{"formula": "amorphous InGaZnO4 cooled from the melt at 3 K/ps", "case": "O atom (bonded to 2 Ga and 1 Zn; 2.69 Å from the defect) at an O vacancy (charge +2; the missing O was bonded to 1 In, 1 Ga and 2 Zn; nearest metals Zn at 2.1 Å, Zn at 2.2 Å, Ga at 2.2 Å, In at 2.3 Å and Ga at 2.9 Å)", "xc": "HSE06 on r2SCAN geometries", "remark": "such values missed their lab check; a learned potential made the glass", "quadrupole coupling C_Q of ¹⁷O [MHz]": 5.19}